Computed values

[rVV10] HfNb2Se6 [C2/m]: lowest optical phonon at the zone centre (negative if imaginary) = 53.96 cm⁻¹
[DFT-PBEsol] Ni3AuZn2 [P4/mmm]: lowest optical phonon at the zone centre (negative if imaginary) = 92.01 cm⁻¹